Within r²SCAN, the Zr_{Ga}-C_{O} associate in beta-gallium oxide (remark: C_O–Zr_Ga(+4) has rearranged away from the named sites; C_O–Zr_Ga(+4) may not be converged) is found to have a complex binding energy (isolated defects minus complex) for C_{O}^3+ + Zr_{Ga}^+ -> (C_{O}-Zr_{Ga})^4+ of -1.02 eV.
The v_{O}-Si_{Zr} associate in baddeleyite (zirconia) was studied in HSE (remark: some electrons of Si_Zr(-2) may be the host's own), where its complex binding energy (isolated defects minus complex) for EF at the CBM equals 0.53 eV.
The Y_{Zr}-Ga_{Hf} associate in HZO (Pc) (ordered alloy) was studied in r²SCAN (remark: the host may rearrange around Ga_Hf–Y_Zr(+1); the host may rearrange around Ga_Hf(+1)), where its complex binding energy (isolated defects minus complex) for Ga_{Hf}^+ + Y_{Zr}^0 -> (Ga_{Hf}-Y_{Zr})^+ equals 0.77 eV.
Si on Sc's site next to Si on Sc's site in cubic Sc2O3 (Ia-3) was studied in r²SCAN, where its complex binding energy (isolated defects minus complex) for Si_{Sc}^+ + Si_{Sc}^+ -> (Si_{Sc}-Si_{Sc})^2+ equals 0.19 eV, its complex binding energy (isolated defects minus complex) for Si_{Sc}^- + Si_{Sc}^+ -> (Si_{Sc}-Si_{Sc})^0 equals 0.56 eV and its complex binding energy (isolated defects minus complex) for Si_{Sc}^- + Si_{Sc}^- -> (Si_{Sc}-Si_{Sc})^2- equals 0.28 eV.
Cu on Zn's site next to a vacancy of Zn in wurtzite ZnO (P63mc) was studied in HSE, where its complex binding energy (isolated defects minus complex) for Cu_{Zn}^0 + v_{Zn}^+ -> (Cu_{Zn}-v_{Zn})^+ equals 0.38 eV, its complex binding energy (isolated defects minus complex) for Cu_{Zn}^0 + v_{Zn}^0 -> (Cu_{Zn}-v_{Zn})^0 equals 0.35 eV, its complex binding energy (isolated defects minus complex) for Cu_{Zn}^0 + v_{Zn}^- -> (Cu_{Zn}-v_{Zn})^- equals 0.35 eV and its complex binding energy (isolated defects minus complex) for Cu_{Zn}^0 + v_{Zn}^2- -> (Cu_{Zn}-v_{Zn})^2- equals 0.27 eV.
Within HSE, the Mg_{Si}-B_{Si} associate in 4H-silicon carbide (remark: B_Si–Mg_Si can rearrange into a lower defect) is found to have a complex binding energy (isolated defects minus complex) for B_{Si}^0 + Mg_{Si}^+ -> (B_{Si}-Mg_{Si})^+ of 0.74 eV, a complex binding energy (isolated defects minus complex) for B_{Si}^- + Mg_{Si}^+ -> (B_{Si}-Mg_{Si})^0 of 0.72 eV, a complex binding energy (isolated defects minus complex) for B_{Si}^- + Mg_{Si}^0 -> (B_{Si}-Mg_{Si})^- of 0.38 eV, a complex binding energy (isolated defects minus complex) for B_{Si}^- + Mg_{Si}^- -> (B_{Si}-Mg_{Si})^2- of 0.02 eV and a complex binding energy (isolated defects minus complex) for B_{Si}^- + Mg_{Si}^2- -> (B_{Si}-Mg_{Si})^3- of -0.91 eV.
Mg on Hf's site next to Sn on Hf's site in monoclinic HfO2 (P21/c) was studied in HSE, where its complex binding energy (isolated defects minus complex) for EF at midgap equals 0.06 eV, its complex binding energy (isolated defects minus complex) for EF at the CBM equals -0.44 eV and its complex binding energy (isolated defects minus complex) for neutral pair from neutral constituents equals 0.30 eV.
The S_{O}-Mg_{Si} associate in α-quartz silica was studied in r²SCAN (remark: the host may rearrange around Mg_Si(0)), where its complex binding energy (isolated defects minus complex) for Mg_{Si}^0 + S_{O}^0 -> (Mg_{Si}-S_{O})^0 equals 3.61 eV.